monoclinic SnZrHf2S8 (Pm) was studied in r²SCAN+D3(BJ), where its lattice parameter along the a axis equals 8.617 Å, its length of lattice vector b equals 3.638 Å, its c-axis length equals 8.690 Å, its density equals 5.032 g cm⁻³, its mean NN distance equals 2.536 Å and its ∠(a, c) of the conventional cell equals 94.15 deg.
Hf substituting for Zr (next to 12 Cr and 4 Zr) in Zr3Cr8Al (P3m1) (1 in 9) was studied in r2SCAN, where its lattice parameter along the a axis equals 4.983 Å, its c-axis length equals 8.014 Å, its mean distance between the dopant and its 16 nearest neighbours equals 2.954 Å and its volume change per atom equals -0.180 %.
Within r2SCAN, orthorhombic Al8CuWTi2 (Amm2) is found to have a lattice parameter along the a axis of 7.996 Å, a length of lattice vector b of 3.854 Å and a c-axis length of 11.79 Å.
The point defect Ag_Ni in rhombohedral Al2NiSr (R3m) (7.69% Ag doping) was studied in r2SCAN, where its lattice parameter along the a axis equals 4.262 Å, its c-axis length equals 17.08 Å, its mean distance between the dopant and its 6 nearest neighbours equals 2.639 Å and its volume change per atom equals 0.982 %.
Within r2SCAN, the point defect Na_Sr in tetragonal CuSrSeF (P4/nmm) (25% Na doping) is found to have a lattice parameter along the a axis of 4.011 Å, a c-axis length of 9.004 Å, a mean distance between the dopant and its 4 nearest neighbours of 2.308 Å and a volume change per atom of -0.154 %.
HfTi3C2N2 (P4/mmm) was studied in r2SCAN, where its lattice parameter along the a axis equals 4.389 Å and its c-axis length equals 4.346 Å.
Within r2SCAN, the point defect As_Pb in inverse perovskite PbBa3O (1/7 substitution) is found to have a lattice parameter along the a axis of 5.461 Å, a mean distance between the dopant and its 12 nearest neighbours of 3.839 Å and a volume change per atom of -1.369 %.
The point defect Pb_Ag (site 1 of 2) in wurtzite-kesterite ZnAg2SiS4 (1/8 substitution) was studied in r2SCAN, where its lattice parameter along the a axis equals 6.415 Å, its length of lattice vector b equals 6.524 Å, its c-axis length equals 10.26 Å, its mean distance between the dopant and its 4 nearest neighbours equals 2.950 Å and its volume change per atom equals 2.009 %.
Within PBEsol, rhombohedral InCsF3 (R-3) is found to have a lattice parameter along the a axis of 6.645 Å and a c-axis length of 16.00 Å.
The point defect Ag_Zn in tetragonal Zn4PdPt2 (I4/mmm) (1/16 substitution) was studied in r2SCAN, where its lattice parameter along the a axis equals 6.190 Å, its c-axis length equals 5.703 Å, its mean distance between the dopant and its 12 nearest neighbours equals 2.847 Å and its volume change per atom equals 1.041 %.
Within r2SCAN, I substituting for Te in ScPd5Te (P4/mmm) (1 in 4) is found to have a lattice parameter along the a axis of 4.053 Å, a c-axis length of 7.509 Å, a mean distance between the dopant and its 8 nearest neighbours of 2.763 Å and a volume change per atom of 1.059 %.
Within r2SCAN, MgMnSe2O8 (I-4m2) is found to have a lattice parameter along the a axis of 6.801 Å and a c-axis length of 6.096 Å.